PbZnSSe (space group No. 156) by PET-OMat-S (machine-learned potential) → E_f -0.5 eV atom⁻¹
Hf5C2Ge2Sn (space group No. 160) by PBEsol → E_f -0.1 eV atom⁻¹
ordered Sn0.375Si0.625 (space group No. 35) by PET-OMat-S (machine-learned potential) → E_f 0.2 eV atom⁻¹
ordered Sc0.75Al0.25N (space group No. 166) by PBE (remark: doubtful: it includes the strain energy of another functional's geometry) → E_f -1.7 eV atom⁻¹
TaTi3Si2Ge2 (space group No. 47) by WC → E_f -0.5 eV atom⁻¹
RuCuNi (space group I4mm) by LDA (remark: doubtful: it includes the strain energy of another functional's geometry) → E_f 0.2 eV atom⁻¹
Mg2GeSiN4 (space group No. 4) by PW91 (remark: doubtful: it includes the strain energy of another functional's geometry) → E_f -0.9 eV atom⁻¹
WNi (space group R-3m) by r2SCAN (remark: doubtful: it includes the strain energy of another functional's geometry) → E_f 0.3 eV atom⁻¹
PbTiO3 (space group R3m) by PBEsol → E_f -2.4 eV atom⁻¹ [experiment: PbTiO3 (tetragonal, P4mm): formation enthalpy = -1145.2 kJ/mol (298 K)]
PbMn2GeO6 (space group No. 99) by rev-vdW-DF2 → E_f -1.5 eV atom⁻¹
Pb2InTaO6 (lead indium tantalate) (space group No. 123) by r2SCAN+rVV10 → E_f -2.1 eV atom⁻¹
Co2GeWO7 (space group No. 8) by PBE (remark: doubtful: it includes the strain energy of another functional's geometry) → E_f -1.4 eV atom⁻¹
Ba2ZrSnO6 (space group No. 123) by SevenNet-0 (machine-learned potential) → E_f -2.8 eV atom⁻¹
zinc-blende titanium monoantimonide by PBEsol → E_f 0.3 eV atom⁻¹ [experiment: TiSb (P63/mmc): formation enthalpy = -140.6 kJ/mol (combustion calorimetry)]
Ba2RuSnO6 (space group No. 225) by PBE (remark: doubtful: it includes the strain energy of another functional's geometry) → E_f -1.8 eV atom⁻¹
MoRu2Al (space group No. 225) by PBE → E_f -0.3 eV atom⁻¹
Ba2BiTaO6 (space group No. 38) by PBEsol → E_f -2.5 eV atom⁻¹
PbMgSe2 (space group No. 187) by LDA (remark: doubtful: it includes the strain energy of another functional's geometry) → E_f -0.5 eV atom⁻¹
WMoFeB2 (space group Cmmm) by SevenNet-l3i5 (machine-learned potential) → E_f -0.4 eV atom⁻¹
SrGeO3 (space group R32) by PW91 (remark: doubtful: it includes the strain energy of another functional's geometry) → E_f -2.1 eV atom⁻¹
Pb2TiSnO6 (space group Pmm2) by r2SCAN (remark: doubtful: it includes the strain energy of another functional's geometry) → E_f -2.1 eV atom⁻¹
ZrHfCN (space group No. 160) by PBEsol → E_f -1.5 eV atom⁻¹
W2Mo2SeTe7 (space group No. 156) by rev-vdW-DF2 → E_f -0.2 eV atom⁻¹
GeSi2O6 (space group No. 5) by vdW-DF-C09 → E_f -2.4 eV atom⁻¹